{"compound": "Tb2InGe2", "space_group": "P4/mbm", "method": "r2SCAN", "remark": "4f levels left out", "theoretical band gap [eV]": 0.00}
{"compound": "Na2MnN2", "space_group": "Ibam, no. 72", "method": "r2SCAN", "theoretical band gap [eV]": 0.64}